Relaxed structures from a DFT study of the etch step CH2F2(g) → CH2F (on 1 Al and 1 O) + F (on 1 Al) (CH2F2 breaking its C-F bond) on bare α-Al2O3(1-102)

They can include metastable forms, forms that only their symmetry keeps from distorting, and reference structures, such as a clean host or a free molecule. Many lattices were held, and may come from another functional. Learned potentials proposed many of the starting structures, and made any amorphous part.

A slab (60 Al, 1 C, 2 F, 2 H and 90 O atoms), relaxed in r2SCAN+rVV10 with the first 50 atoms held:
155
Lattice="10.7983 0 0 0.6738 11.2722 0 0 0 25" pbc="T T F"
O 1.942 0.214 6
O 6.597 0.615 6
O 8.556 2.468 6
O 2.412 2.869 6
O 4.371 4.723 6
O 9.026 5.123 6
O 10.985 6.977 6
O 4.841 7.378 6
O 6.8 9.231 6
O 0.657 9.632 6
Al 8.32 0.701 6.405
Al 1.066 1.7 6.405
Al 4.136 2.955 6.405
Al 7.68 3.955 6.405
Al 10.75 5.21 6.405
Al 3.495 6.209 6.405
Al 6.565 7.464 6.405
Al 10.109 8.464 6.405
Al 2.38 9.719 6.405
Al 5.924 10.718 6.405
O 10.227 0.906 6.92
O 4.373 1.151 6.92
O 6.042 3.16 6.92
O 10.987 3.405 6.92
O 1.858 5.415 6.92
O 6.802 5.66 6.92
O 8.472 7.669 6.92
O 2.617 7.914 6.92
O 4.287 9.924 6.92
O 9.231 10.169 6.92
Al 2.884 0.315 7.686
Al 6.163 1.457 7.686
Al 9.498 2.569 7.686
Al 1.979 3.712 7.686
Al 5.314 4.824 7.686
Al 8.592 5.966 7.686
Al 1.129 7.078 7.686
Al 4.408 8.221 7.686
Al 7.743 9.333 7.686
Al 11.021 10.475 7.686
O 7.975 1.323 8.135
O 1.775 1.754 8.135
O 3.791 3.577 8.135
O 8.389 4.008 8.135
O 10.404 5.831 8.135
O 4.204 6.263 8.135
O 6.22 8.086 8.135
O 10.818 8.517 8.135
O 2.035 10.34 8.135
O 6.633 10.772 8.135
O 5.486 1.725 9.412
O 10.096 2.152 9.413
O 1.302 3.978 9.413
O 5.909 4.406 9.412
O 7.914 6.233 9.412
O 1.725 6.66 9.412
O 3.731 8.488 9.413
O 8.337 8.914 9.412
O 10.345 10.743 9.412
O 4.152 11.169 9.412
Al 8.593 0.928 9.803
Al 1.109 2.05 9.805
Al 4.408 3.182 9.804
Al 7.719 4.305 9.804
Al 11.022 5.436 9.803
Al 3.535 6.561 9.804
Al 6.835 7.691 9.804
Al 10.147 8.816 9.803
Al 2.655 9.949 9.806
Al 5.961 11.07 9.803
O 7.095 0.095 10.494
O 1.236 0.345 10.501
O 2.912 2.349 10.499
O 7.849 2.599 10.495
O 9.524 4.605 10.497
O 3.662 4.853 10.497
O 5.338 6.858 10.498
O 10.277 7.108 10.496
O 1.155 9.114 10.495
O 6.091 9.362 10.496
Al 3.04 0.642 11.202
Al 6.351 1.765 11.184
Al 9.658 2.895 11.186
Al 2.163 4.018 11.187
Al 5.467 5.15 11.188
Al 8.777 6.277 11.185
Al 1.284 7.406 11.183
Al 4.592 8.533 11.188
Al 7.895 9.66 11.185
Al 11.209 10.784 11.186
O 4.851 0.543 11.579
O 9.458 0.97 11.578
O 0.67 2.793 11.585
O 5.275 3.225 11.577
O 7.276 5.053 11.581
O 1.087 5.478 11.578
O 3.093 7.307 11.579
O 7.699 7.733 11.579
O 9.705 9.561 11.578
O 3.517 9.99 11.582
O 6.973 1.373 12.849
O 2.386 0.934 12.882
O 8.983 3.197 12.853
O 2.787 3.624 12.855
O 4.791 5.443 12.861
O 9.393 5.882 12.855
O 0.612 7.701 12.852
O 5.209 8.13 12.857
O 7.223 9.958 12.855
O 1.024 10.387 12.853
Al 5.434 0.127 13.308
Al 8.782 1.24 13.301
Al 1.277 2.361 13.314
Al 4.596 3.484 13.299
Al 7.875 4.637 13.304
Al 0.406 5.751 13.3
Al 3.689 6.896 13.304
Al 7.023 8.004 13.304
Al 10.302 9.142 13.3
Al 2.842 10.275 13.316
O 10.569 1.546 14.071
O 4.726 1.798 14.062
O 6.381 3.805 14.075
O 0.533 4.048 14.065
O 2.2 6.057 14.066
O 7.146 6.299 14.071
O 8.812 8.308 14.068
O 2.96 8.554 14.072
O 4.627 10.555 14.078
O 9.574 10.808 14.068
Al 6.626 1.992 14.567
Al 9.696 3.251 14.574
Al 2.425 4.259 14.56
Al 5.51 5.506 14.576
Al 9.05 6.506 14.58
Al 1.322 7.762 14.577
Al 4.866 8.759 14.584
Al 7.936 10.014 14.578
Al 0.67 11.008 14.577
Al 3.099 0.973 14.684
O 6.39 0.229 14.982
O 8.346 2.084 14.986
O 2.199 2.495 14.997
O 4.153 4.334 15.008
O 8.817 4.737 14.989
O 10.776 6.589 14.987
O 4.63 6.988 14.991
O 6.591 8.842 14.99
O 11.234 9.24 14.986
O 2.382 11.093 14.992
F 3.812 0.85 16.517
H 4.131 2.862 16.615
C 3.876 2.05 17.302
H 2.903 2.132 17.784
F 4.843 1.832 18.202

A slab (60 Al, 1 C, 2 F, 2 H and 90 O atoms), relaxed in r2SCAN+rVV10 with the first 50 atoms held:
155
Lattice="10.7983 0 0 0.6738 11.2722 0 0 0 25" pbc="T T F"
O 1.942 0.214 6
O 6.597 0.615 6
O 8.556 2.468 6
O 2.412 2.869 6
O 4.371 4.723 6
O 9.026 5.123 6
O 10.985 6.977 6
O 4.841 7.378 6
O 6.8 9.231 6
O 0.657 9.632 6
Al 8.32 0.701 6.405
Al 1.066 1.7 6.405
Al 4.136 2.955 6.405
Al 7.68 3.955 6.405
Al 10.75 5.21 6.405
Al 3.495 6.209 6.405
Al 6.565 7.464 6.405
Al 10.109 8.464 6.405
Al 2.38 9.719 6.405
Al 5.924 10.718 6.405
O 10.227 0.906 6.92
O 4.373 1.151 6.92
O 6.042 3.16 6.92
O 10.987 3.405 6.92
O 1.858 5.415 6.92
O 6.802 5.66 6.92
O 8.472 7.669 6.92
O 2.617 7.914 6.92
O 4.287 9.924 6.92
O 9.231 10.169 6.92
Al 2.884 0.315 7.686
Al 6.163 1.457 7.686
Al 9.498 2.569 7.686
Al 1.979 3.712 7.686
Al 5.314 4.824 7.686
Al 8.592 5.966 7.686
Al 1.129 7.078 7.686
Al 4.408 8.221 7.686
Al 7.743 9.333 7.686
Al 11.021 10.475 7.686
O 7.975 1.323 8.135
O 1.775 1.754 8.135
O 3.791 3.577 8.135
O 8.389 4.008 8.135
O 10.404 5.831 8.135
O 4.204 6.263 8.135
O 6.22 8.086 8.135
O 10.818 8.517 8.135
O 2.035 10.34 8.135
O 6.633 10.772 8.135
O 5.486 1.722 9.406
O 10.099 2.154 9.413
O 1.305 3.978 9.417
O 5.907 4.41 9.407
O 7.912 6.234 9.413
O 1.726 6.66 9.412
O 3.73 8.484 9.415
O 8.336 8.916 9.41
O 10.345 10.743 9.41
O 4.15 11.17 9.41
Al 8.599 0.928 9.801
Al 1.111 2.049 9.806
Al 4.411 3.179 9.795
Al 7.715 4.303 9.802
Al 11.023 5.436 9.804
Al 3.536 6.563 9.806
Al 6.832 7.696 9.806
Al 10.148 8.821 9.803
Al 2.656 9.95 9.809
Al 5.954 11.067 9.802
O 7.096 0.096 10.488
O 1.232 0.345 10.492
O 2.917 2.354 10.505
O 7.85 2.598 10.488
O 9.521 4.606 10.497
O 3.668 4.855 10.514
O 5.336 6.856 10.51
O 10.279 7.11 10.492
O 1.155 9.115 10.494
O 6.086 9.361 10.494
Al 3.035 0.638 11.209
Al 6.361 1.747 11.174
Al 9.659 2.895 11.187
Al 2.162 4.014 11.198
Al 5.459 5.157 11.196
Al 8.775 6.284 11.174
Al 1.29 7.412 11.181
Al 4.584 8.537 11.199
Al 7.894 9.666 11.184
Al 11.213 10.785 11.194
O 5.29 3.223 11.542
O 4.85 0.548 11.578
O 9.455 0.973 11.577
O 0.678 2.791 11.594
O 7.263 5.055 11.584
O 1.088 5.478 11.575
O 3.095 7.297 11.588
O 7.697 7.738 11.57
O 9.704 9.564 11.575
O 3.515 9.989 11.583
O 6.963 1.391 12.846
O 8.965 3.2 12.845
O 9.386 5.89 12.84
O 0.613 7.7 12.849
O 7.209 9.962 12.847
O 2.38 0.918 12.867
O 2.82 3.646 12.879
O 4.776 5.394 12.94
O 5.206 8.113 12.861
O 1.018 10.392 12.862
Al 4.622 3.441 13.206
Al 5.389 0.134 13.328
Al 8.761 1.239 13.302
Al 1.279 2.275 13.316
Al 7.873 4.635 13.293
Al 0.384 5.777 13.276
Al 3.689 6.897 13.324
Al 7.024 8.033 13.29
Al 10.302 9.152 13.298
Al 2.862 10.336 13.348
O 0.49 4.066 14.027
O 7.173 6.325 14.046
O 10.541 1.548 14.07
O 4.72 1.841 14.068
O 6.322 3.825 14.089
O 2.198 6.041 14.072
O 8.813 8.316 14.052
O 2.953 8.557 14.083
O 4.619 10.542 14.091
O 9.561 10.813 14.068
Al 2.273 4.243 14.521
Al 6.599 1.981 14.577
Al 9.677 3.25 14.566
Al 5.626 5.573 14.622
Al 9.05 6.518 14.569
Al 1.319 7.776 14.579
Al 4.86 8.77 14.595
Al 7.926 10.02 14.575
Al 11.453 11.006 14.591
O 6.379 0.226 14.963
Al 3.117 0.989 14.99
O 8.32 2.1 14.981
O 2.139 2.518 14.983
O 8.798 4.744 14.971
O 10.773 6.59 14.977
O 4.627 6.984 14.993
O 6.593 8.832 14.981
O 11.216 9.239 14.987
O 2.356 11.113 15.01
O 4.009 4.381 15.21
C 4.5 4.078 16.441
F 3.856 0.984 16.51
F 5.742 4.886 16.487
H 4.806 3.035 16.578
H 3.9 4.461 17.268

A slab (60 Al, 1 C, 2 F, 2 H and 90 O atoms), relaxed in r2SCAN+rVV10 with the first 50 atoms held:
155
Lattice="10.7983 0 0 0.6738 11.2722 0 0 0 25" pbc="T T F"
O 1.942 0.214 6
O 6.597 0.615 6
O 8.556 2.468 6
O 2.412 2.869 6
O 4.371 4.723 6
O 9.026 5.123 6
O 10.985 6.977 6
O 4.841 7.378 6
O 6.8 9.231 6
O 0.657 9.632 6
Al 8.32 0.701 6.405
Al 1.066 1.7 6.405
Al 4.136 2.955 6.405
Al 7.68 3.955 6.405
Al 10.75 5.21 6.405
Al 3.495 6.209 6.405
Al 6.565 7.464 6.405
Al 10.109 8.464 6.405
Al 2.38 9.719 6.405
Al 5.924 10.718 6.405
O 10.227 0.906 6.92
O 4.373 1.151 6.92
O 6.042 3.16 6.92
O 10.987 3.405 6.92
O 1.858 5.415 6.92
O 6.802 5.66 6.92
O 8.472 7.669 6.92
O 2.617 7.914 6.92
O 4.287 9.924 6.92
O 9.231 10.169 6.92
Al 2.884 0.315 7.686
Al 6.163 1.457 7.686
Al 9.498 2.569 7.686
Al 1.979 3.712 7.686
Al 5.314 4.824 7.686
Al 8.592 5.966 7.686
Al 1.129 7.078 7.686
Al 4.408 8.221 7.686
Al 7.743 9.333 7.686
Al 11.021 10.475 7.686
O 7.975 1.323 8.135
O 1.775 1.754 8.135
O 3.791 3.577 8.135
O 8.389 4.008 8.135
O 10.404 5.831 8.135
O 4.204 6.263 8.135
O 6.22 8.086 8.135
O 10.818 8.517 8.135
O 2.035 10.34 8.135
O 6.633 10.772 8.135
O 5.487 1.724 9.411
O 10.094 2.151 9.413
O 1.302 3.978 9.412
O 5.909 4.406 9.41
O 7.915 6.232 9.411
O 1.725 6.661 9.411
O 3.731 8.489 9.412
O 8.339 8.915 9.411
O 10.345 10.744 9.412
O 4.152 11.17 9.413
Al 8.592 0.929 9.805
Al 1.107 2.05 9.805
Al 4.409 3.18 9.803
Al 7.719 4.304 9.804
Al 11.021 5.436 9.803
Al 3.535 6.562 9.803
Al 6.837 7.69 9.803
Al 10.15 8.817 9.804
Al 2.654 9.949 9.805
Al 5.962 11.073 9.804
O 7.095 0.097 10.497
O 1.236 0.346 10.502
O 2.911 2.349 10.498
O 7.848 2.598 10.497
O 9.524 4.603 10.496
O 3.663 4.853 10.495
O 5.338 6.859 10.495
O 10.277 7.107 10.494
O 1.155 9.115 10.495
O 6.093 9.362 10.493
Al 3.041 0.642 11.199
Al 6.353 1.765 11.196
Al 9.655 2.893 11.19
Al 2.164 4.019 11.184
Al 5.467 5.15 11.184
Al 8.778 6.274 11.183
Al 1.285 7.407 11.182
Al 4.594 8.534 11.184
Al 7.898 9.659 11.182
Al 11.207 10.788 11.19
O 4.852 0.543 11.579
O 9.453 0.971 11.585
O 0.668 2.794 11.584
O 5.274 3.227 11.574
O 7.276 5.051 11.579
O 1.088 5.479 11.576
O 3.093 7.309 11.576
O 7.701 7.731 11.574
O 9.709 9.561 11.577
O 3.518 9.99 11.582
O 7.226 9.95 12.848
O 2.381 0.935 12.879
O 6.958 1.383 12.871
O 8.98 3.196 12.857
O 2.788 3.624 12.851
O 4.79 5.445 12.856
O 9.395 5.88 12.853
O 0.613 7.704 12.851
O 5.21 8.13 12.853
O 1.031 10.391 12.857
Al 5.453 0.136 13.31
Al 8.759 1.243 13.314
Al 1.272 2.364 13.311
Al 4.601 3.482 13.295
Al 7.869 4.629 13.305
Al 0.405 5.753 13.296
Al 3.69 6.897 13.299
Al 7.024 8.001 13.296
Al 10.306 9.146 13.3
Al 2.848 10.272 13.315
O 10.571 1.549 14.075
O 4.716 1.795 14.06
O 6.375 3.811 14.078
O 0.534 4.049 14.063
O 2.199 6.061 14.06
O 7.148 6.299 14.064
O 8.817 8.307 14.063
O 2.963 8.556 14.071
O 4.632 10.558 14.079
O 9.578 10.807 14.067
Al 2.42 4.264 14.548
Al 9.694 3.248 14.577
Al 5.512 5.507 14.567
Al 9.051 6.503 14.575
Al 1.324 7.763 14.574
Al 4.871 8.759 14.578
Al 7.941 10.001 14.568
Al 0.678 11.014 14.578
Al 3.099 0.983 14.656
Al 6.603 1.996 14.656
O 6.395 0.202 14.973
O 8.348 2.083 14.996
O 2.208 2.499 14.999
O 4.145 4.346 15.003
O 8.817 4.737 14.99
O 10.776 6.591 14.986
O 4.632 6.989 14.989
O 6.595 8.831 14.985
O 11.243 9.244 14.988
O 2.397 11.1 15.005
H 4.006 3.018 16.525
F 4.029 0.991 16.566
F 5.871 2.288 16.62
C 4.537 2.205 17.02
H 4.542 2.158 18.107

A slab (60 Al, 1 C, 2 F, 2 H and 90 O atoms), relaxed in r2SCAN+rVV10 with the first 50 atoms held:
155
Lattice="10.7983 0 0 0.6738 11.2722 0 0 0 25" pbc="T T F"
O 1.942 0.214 6
O 6.597 0.615 6
O 8.556 2.468 6
O 2.412 2.869 6
O 4.371 4.723 6
O 9.026 5.123 6
O 10.985 6.977 6
O 4.841 7.378 6
O 6.8 9.231 6
O 0.657 9.632 6
Al 8.32 0.701 6.405
Al 1.066 1.7 6.405
Al 4.136 2.955 6.405
Al 7.68 3.955 6.405
Al 10.75 5.21 6.405
Al 3.495 6.209 6.405
Al 6.565 7.464 6.405
Al 10.109 8.464 6.405
Al 2.38 9.719 6.405
Al 5.924 10.718 6.405
O 10.227 0.906 6.92
O 4.373 1.151 6.92
O 6.042 3.16 6.92
O 10.987 3.405 6.92
O 1.858 5.415 6.92
O 6.802 5.66 6.92
O 8.472 7.669 6.92
O 2.617 7.914 6.92
O 4.287 9.924 6.92
O 9.231 10.169 6.92
Al 2.884 0.315 7.686
Al 6.163 1.457 7.686
Al 9.498 2.569 7.686
Al 1.979 3.712 7.686
Al 5.314 4.824 7.686
Al 8.592 5.966 7.686
Al 1.129 7.078 7.686
Al 4.408 8.221 7.686
Al 7.743 9.333 7.686
Al 11.021 10.475 7.686
O 7.975 1.323 8.135
O 1.775 1.754 8.135
O 3.791 3.577 8.135
O 8.389 4.008 8.135
O 10.404 5.831 8.135
O 4.204 6.263 8.135
O 6.22 8.086 8.135
O 10.818 8.517 8.135
O 2.035 10.34 8.135
O 6.633 10.772 8.135
O 5.486 1.725 9.411
O 10.096 2.152 9.412
O 1.303 3.978 9.413
O 5.909 4.406 9.411
O 7.915 6.234 9.412
O 1.724 6.66 9.411
O 3.731 8.488 9.412
O 8.337 8.915 9.411
O 10.345 10.743 9.411
O 4.152 11.17 9.412
Al 8.594 0.928 9.803
Al 1.109 2.051 9.806
Al 4.408 3.181 9.804
Al 7.719 4.306 9.804
Al 11.023 5.436 9.803
Al 3.535 6.561 9.804
Al 6.836 7.691 9.804
Al 10.147 8.816 9.803
Al 2.655 9.948 9.805
Al 5.96 11.07 9.803
O 7.095 0.096 10.492
O 1.236 0.345 10.501
O 2.912 2.349 10.499
O 7.85 2.599 10.494
O 9.525 4.605 10.495
O 3.663 4.853 10.496
O 5.339 6.859 10.497
O 10.277 7.108 10.494
O 1.155 9.114 10.494
O 6.091 9.363 10.496
Al 3.039 0.642 11.203
Al 6.352 1.764 11.182
Al 9.659 2.896 11.185
Al 2.164 4.019 11.188
Al 5.467 5.15 11.186
Al 8.778 6.278 11.184
Al 1.284 7.406 11.184
Al 4.593 8.532 11.188
Al 7.895 9.661 11.186
Al 11.21 10.783 11.186
O 4.851 0.544 11.579
O 9.459 0.97 11.576
O 0.671 2.794 11.584
O 5.275 3.225 11.577
O 7.278 5.053 11.579
O 1.088 5.479 11.578
O 3.094 7.307 11.578
O 7.699 7.735 11.579
O 9.705 9.561 11.577
O 3.516 9.989 11.582
O 6.977 1.37 12.846
O 2.387 0.934 12.883
O 8.984 3.196 12.852
O 2.788 3.627 12.856
O 4.793 5.445 12.859
O 9.394 5.882 12.853
O 0.613 7.7 12.852
O 5.211 8.13 12.856
O 7.222 9.962 12.856
O 1.023 10.387 12.853
Al 5.428 0.127 13.308
Al 8.789 1.239 13.299
Al 1.281 2.363 13.315
Al 4.593 3.485 13.298
Al 7.879 4.639 13.302
Al 0.409 5.75 13.301
Al 3.688 6.894 13.304
Al 7.023 8.004 13.305
Al 10.303 9.141 13.3
Al 2.842 10.275 13.315
O 10.57 1.546 14.069
O 4.729 1.796 14.066
O 6.385 3.805 14.069
O 0.534 4.048 14.065
O 2.201 6.055 14.069
O 7.147 6.3 14.07
O 8.811 8.31 14.065
O 2.96 8.553 14.071
O 4.627 10.552 14.075
O 9.573 10.81 14.068
Al 6.634 1.998 14.547
Al 9.7 3.252 14.574
Al 2.429 4.255 14.571
Al 5.51 5.507 14.574
Al 9.052 6.506 14.58
Al 1.323 7.761 14.579
Al 4.865 8.759 14.583
Al 7.936 10.017 14.576
Al 0.671 11.007 14.578
Al 3.09 0.973 14.692
O 6.392 0.235 14.993
O 8.348 2.086 14.986
O 2.202 2.495 14.993
O 4.16 4.331 15.006
O 8.818 4.737 14.987
O 10.775 6.59 14.987
O 4.632 6.989 14.991
O 6.591 8.847 14.991
O 11.232 9.239 14.985
O 2.382 11.087 14.99
F 3.781 0.786 16.522
H 4.346 2.741 16.542
C 4.477 1.855 17.173
H 5.495 1.481 17.301
F 3.881 2.013 18.359

A slab (60 Al, 1 C, 2 F, 2 H and 90 O atoms), relaxed in r2SCAN+rVV10 with the first 50 atoms held:
155
Lattice="10.7983 0 0 0.6738 11.2722 0 0 0 25" pbc="T T F"
O 1.942 0.214 6
O 6.597 0.615 6
O 8.556 2.468 6
O 2.412 2.869 6
O 4.371 4.723 6
O 9.026 5.123 6
O 10.985 6.977 6
O 4.841 7.378 6
O 6.8 9.231 6
O 0.657 9.632 6
Al 8.32 0.701 6.405
Al 1.066 1.7 6.405
Al 4.136 2.955 6.405
Al 7.68 3.955 6.405
Al 10.75 5.21 6.405
Al 3.495 6.209 6.405
Al 6.565 7.464 6.405
Al 10.109 8.464 6.405
Al 2.38 9.719 6.405
Al 5.924 10.718 6.405
O 10.227 0.906 6.92
O 4.373 1.151 6.92
O 6.042 3.16 6.92
O 10.987 3.405 6.92
O 1.858 5.415 6.92
O 6.802 5.66 6.92
O 8.472 7.669 6.92
O 2.617 7.914 6.92
O 4.287 9.924 6.92
O 9.231 10.169 6.92
Al 2.884 0.315 7.686
Al 6.163 1.457 7.686
Al 9.498 2.569 7.686
Al 1.979 3.712 7.686
Al 5.314 4.824 7.686
Al 8.592 5.966 7.686
Al 1.129 7.078 7.686
Al 4.408 8.221 7.686
Al 7.743 9.333 7.686
Al 11.021 10.475 7.686
O 7.975 1.323 8.135
O 1.775 1.754 8.135
O 3.791 3.577 8.135
O 8.389 4.008 8.135
O 10.404 5.831 8.135
O 4.204 6.263 8.135
O 6.22 8.086 8.135
O 10.818 8.517 8.135
O 2.035 10.34 8.135
O 6.633 10.772 8.135
O 5.486 1.725 9.411
O 10.096 2.152 9.412
O 1.302 3.978 9.413
O 5.909 4.406 9.411
O 7.915 6.233 9.412
O 1.724 6.66 9.411
O 3.731 8.488 9.412
O 8.338 8.914 9.411
O 10.345 10.743 9.412
O 4.152 11.169 9.412
Al 8.593 0.928 9.804
Al 1.108 2.051 9.805
Al 4.408 3.181 9.804
Al 7.719 4.306 9.804
Al 11.022 5.436 9.803
Al 3.535 6.561 9.804
Al 6.836 7.691 9.804
Al 10.148 8.816 9.803
Al 2.655 9.948 9.805
Al 5.961 11.071 9.803
O 7.095 0.095 10.493
O 1.236 0.345 10.501
O 2.911 2.348 10.499
O 7.849 2.599 10.494
O 9.525 4.605 10.495
O 3.662 4.853 10.496
O 5.338 6.859 10.496
O 10.277 7.108 10.495
O 1.155 9.115 10.495
O 6.092 9.362 10.495
Al 3.039 0.642 11.201
Al 6.351 1.766 11.184
Al 9.657 2.896 11.186
Al 2.164 4.019 11.188
Al 5.467 5.15 11.186
Al 8.778 6.277 11.184
Al 1.284 7.406 11.184
Al 4.593 8.533 11.188
Al 7.896 9.66 11.185
Al 11.209 10.784 11.187
O 4.851 0.542 11.577
O 9.458 0.971 11.578
O 0.669 2.793 11.584
O 5.274 3.226 11.576
O 7.277 5.053 11.579
O 1.087 5.479 11.578
O 3.093 7.308 11.579
O 7.7 7.733 11.578
O 9.707 9.561 11.578
O 3.517 9.99 11.583
O 6.973 1.373 12.85
O 2.385 0.933 12.883
O 8.981 3.198 12.852
O 2.786 3.622 12.856
O 4.794 5.446 12.858
O 9.395 5.883 12.854
O 0.612 7.703 12.853
O 5.21 8.132 12.856
O 7.223 9.957 12.853
O 1.028 10.389 12.854
Al 5.438 0.127 13.304
Al 8.778 1.24 13.302
Al 1.275 2.364 13.314
Al 4.597 3.486 13.301
Al 7.872 4.637 13.303
Al 0.408 5.75 13.301
Al 3.69 6.894 13.304
Al 7.022 8.002 13.304
Al 10.302 9.141 13.301
Al 2.846 10.276 13.318
O 10.567 1.547 14.07
O 4.727 1.794 14.052
O 6.383 3.804 14.072
O 0.533 4.048 14.066
O 2.2 6.057 14.066
O 7.145 6.299 14.07
O 8.812 8.309 14.067
O 2.96 8.557 14.075
O 4.627 10.556 14.077
O 9.574 10.808 14.067
Al 6.62 1.994 14.573
Al 9.694 3.253 14.571
Al 2.433 4.256 14.565
Al 5.506 5.502 14.58
Al 9.05 6.505 14.579
Al 1.324 7.762 14.577
Al 4.866 8.759 14.583
Al 7.935 10.014 14.576
Al 0.672 11.01 14.571
Al 3.113 0.984 14.67
O 6.389 0.228 14.983
O 8.345 2.085 14.986
O 2.193 2.492 14.997
O 4.156 4.332 15
O 8.817 4.738 14.988
O 10.775 6.591 14.988
O 4.631 6.989 14.991
O 6.591 8.842 14.989
O 11.237 9.243 14.987
O 2.383 11.104 15.005
F 3.812 0.865 16.525
H 1.988 1.149 17.348
H 3.183 2.551 17.446
C 3.008 1.48 17.537
F 3.473 1.003 18.697
